transition-state theory on rev-vdW-DF2//r2SCAN+rVV10 run on amorphous SiO2 surface with an OH density of 4.1 nm⁻², reaction O-H* + HfCp2Cl2 → O-Hf(C5H5)2Cl* + HCl (HfCp2Cl2 = dichlorobis(cyclopentadienyl)hafnium), A = 1.45 nm², P = 10 Pa (remark: this method missed its lab check on sticking probabilities; a lower path may exist; one patch of a glass that a learned potential made; the slab has a lower form) finished: log10 kr (reverse reaction, kr in s⁻¹) at 250 °C = 10.1, base-10 logarithm of the reactive sticking coefficient, 250 °C = -4.5
r2SCAN with semicore states run on amorphous InGaZnO_x (In/Ga/Zn molar ratio 5/1/6), O atom (bonded to 2 In and 2 Zn at 1.95 to 2.24 Å), no defects, quench #2 (remark: such values missed their lab check; a learned potential made the glass) finished: C_Q(¹⁷O) = -2.43 MHz
vdW-DF2 run on NO adsorbed on bare Cu(111), coverage 1.14 per nm², intact finished: minimum N-Cu distance between adsorbate N and surface Cu = 2.04 Å
harmonic transition-state theory on r2SCAN+rVV10//rev-vdW-DF2 run on the reaction C2H2* → 2 CH* on N/Ti-terminated TiN(100) (remark: the same calculation in rev-vdW-DF2 missed its lab check on barriers) finished: decadic logarithm of the forward rate coefficient in s⁻¹ at 200 °C = -3.6, decadic logarithm of the forward rate coefficient in s⁻¹ at 300 °C = -0.8, decadic logarithm of the forward rate coefficient in s⁻¹ at 400 °C = 1.2, log10(k_rev/s⁻¹) at 300 °C, per site at unit coverages = 7.4, log10 of the reactive sticking coefficient at 300 °C = -10.4
ωB97X-D3(BJ) run on gas-phase reaction MoOCl4 + SiH(OSiH3)3 → MoO(Si(OSiH3)3)Cl3 + HCl, second reactant: a molecular model of a hydride; surface modeled: silica finished: r(Mo–Cl) of the reacting bond in the first reactant = 2.27 Å, Mayer bond order of the reacting Mo-Cl bond in the first reactant = 1.09, net charge on the Mo atom in reactant 1 by Hirshfeld partitioning = 0.82 e, length of the reacting H–Si bond in the second reactant = 1.47 Å, MBO(H–Si) for the reacting bond in the second reactant = 0.97
ωB97M-V/SMD//B3LYP-D4 run on third transition state in the aqueous cleavage of the Si-Si bond of Si(OH)-Si at a corner of a ten-atom cage cut from silicon and capped with H, as on a (111) face (a cluster model of silicon) by HF, 3 further explicit waters, etchant at 1 mol/L, associative path; at this point: 2 H transfers finished: intrinsic atomic orbital (IAO) charge on the Si center = 1.15 e, IAO partial charge of the leaving silicon atom = -0.15 e
r2SCAN+rVV10 run on P4mm PbTiO3(001) slab between two SrO-terminated SrIrO3(001) electrodes held at the same potential, 17 cation planes thick, ending in TiO2, cubic perovskite SrIrO3 strained to fit the film, abrupt single-domain model, planes counted from the interface that the polarization points away from (remark: not checked against measurements) finished: cation ⟨q_Bader⟩ in cation layer 7 = 2.31 e, cation ⟨q_Bader⟩ in cation layer 8 = 1.44 e, cation ⟨q_Bader⟩ in cation layer 9 = 2.31 e, cation ⟨q_Bader⟩ in cation layer 10 = 1.44 e, cation ⟨q_Bader⟩ in cation layer 11 = 2.31 e, cation ⟨q_Bader⟩ in cation layer 12 = 1.44 e
PBEsol on r2SCAN+rVV10 geometries run on free-standing (110) slab of tetragonal (P42/nmc) HfO2 with 12 cation layers, Miller indices referred to a 3.6 × 3.6 × 5.2 Å cell, clean surface (remark: not checked against measurements; it may have no barrier to the lower form; only metastable) finished: γ_surf (mean of both faces) = 1.69 J m⁻², relative energy ΔE referenced to monoclinic P21/c bulk = 363.7 meV per cation, magnitude of the vacuum-level step across the film = 0.01 eV
transition-state theory on rev-vdW-DF2//r2SCAN+rVV10 run on Si(111) capped by a monolayer of F, one on each topmost Si, etch step (*Si)3Si• + HBr(g) → (*Si)3SiBr + H(g) (the dangling bond taking Br from HBr), 1.15 nm² slab cell (remark: r2SCAN+rVV10 missed its lab check on barriers; semilocal DFT tends to lower or remove radicals' barriers) finished: base-10 logarithm of the forward rate per unoccupied site in s⁻¹, from the gas at 1 Torr, 25 °C = -1.0, base-10 logarithm of the forward rate per unoccupied site in s⁻¹, from the gas at 1 Torr, 250 °C = 1.2, base-10 logarithm of the forward rate per unoccupied site in s⁻¹, from the gas at 1 Torr, 600 °C = 2.6, log10 of the kinetic constant in s⁻¹ for the adsorbed molecule passing over the barrier at 25 °C = 4.0, log10 of the kinetic constant in s⁻¹ for the adsorbed molecule passing over the barrier at 250 °C = 8.0, log10 of the kinetic constant in s⁻¹ for the adsorbed molecule passing over the barrier at 600 °C = 10.1
scalar-relativistic PBE0 run on neutral As atom interacting with a neutral Nb atom in vacuum, lowest electronic state found, relative to the separated-atom limit (remark: not checked against measurements) finished: pair potential V(r) at r = 2.2 Å = -3.031 eV
r2SCAN+rVV10 run on hydroxylated m-ZrO2(-111), bridging OH coverage 4.5 nm⁻², reaction Mo(CO)6 → MoC6O6* (in which its C bonds to the surface's O), in-plane cell area 1.33 nm² finished: dTS(C–O) of the bond formed in the reaction = 1.91 Å, minimum possible magnitude of the transition state's imaginary frequency = 278 1/cm
a collision-limit estimate on CCSD(T)//PBE0-D3(BJ) run on gas-phase reaction HfCl3(OMe) → HfCl2(OMe) + Cl (remark: not checked against measurements) finished: log10 of the upper-bound first-order rate constant (s⁻¹) in the high-pressure limit at 200 °C = -38.1, log10 of the upper-bound first-order rate constant (s⁻¹) in the high-pressure limit at 300 °C = -28.3, log10 of the upper-bound first-order rate constant (s⁻¹) in the high-pressure limit at 400 °C = -21.4
r2SCAN with semicore states run on amorphous In-Zn-O with In:Zn = 1:3, O atom (bonded to 2 In and 3 Zn at 2.06 to 2.23 Å), no defects, quench #2 (remark: such values missed their lab check; a learned potential made the glass) finished: C_Q(¹⁷O) = -1.48 MHz
r2SCAN run on polar o-Hf0.5Zr0.5O2 with 3.12% of the cations replaced by Sr and 1.56% of the O sites left vacant as compensation, (001) film, biaxial strain ε = -3%, one quasi-random cation arrangement in a Zr16Hf15SrO63 cell (remark: not checked against measurements) finished: mean static relative permittivity at constant strain = 21.7, εzz^S (static, z along the film normal) = 24.5, one third of the trace of the optical dielectric tensor = 4.85, static dielectric constant along the long a axis at fixed strain = 18.8, static dielectric constant along b at fixed strain = 21.7, static dielectric tensor component ε33 at fixed strain, with 3 along the polar axis c = 24.5
HSE06 on r2SCAN geometries run on amorphous InGaZnO_x (In/Ga/Zn molar ratio 4/2/3), O atom (bonded to 1 In, 1 Ga and 2 Zn at 1.92 to 2.10 Å), no defects, quench #5 (remark: such values missed their lab check; a learned potential made the glass; the sign means little, as η is near 1) finished: C_Q(¹⁷O) = -1.53 MHz
HSE06 run on vacant O site near the interface of (001)-oriented monoclinic HfO2 on amorphous SiO2, distance to interface 2 = 3.5 Å, in a-SiO2, Si coordination number 2 (remark: one site in one model) finished: net spin moment, q = 0 = 0.00 Bohr magnetons, shortest Si···Si separation across the vacancy, charge state 0 = 2.30 Å